Calculated properties

SrYNO (space group P4/mmm) by r2SCAN => E_f -2.4 eV/atom